Simulation summary

| crystal | system | theory | remark | valence band edge of the top half of the slab, referenced to the vacuum level [eV] | vacuum-referenced CBM projected on the upper half of the slab [eV] |
|---|---|---|---|---|---|
| initially bare 4H-SiC(11-20), after adsorbing 3.7 H per nm² | 1.07 nm² cell | r2SCAN+rVV10 | this method missed its lab check on level shifts | -5.38 | -3.99 |
| Si(111), with one H on each top Si atom, after replacing 5.2 H per nm² by Br | 1.15 nm² cell | r2SCAN+rVV10 | this method missed its lab check on level shifts | -5.61 | -4.35 |
| rearranged form of bare monoclinic ZrO2(001) | 1.07 nm² cell | HSE06//r2SCAN+rVV10 | - | -8.76 | -3.16 |
| initially bare GaN(10-10), after adsorbing 2.0 Cl per nm² | 0.99 nm² cell | r2SCAN+rVV10 | - | -6.88 | -5.78 |
| fluorinated anatase TiO2(001) with 4.7 terminal F per nm², after adsorption of 3.1 HF per nm² | 1.28 nm² cell | r2SCAN+rVV10 | a rebuilt layer, which a real surface needn't reach | -8.15 | -5.43 |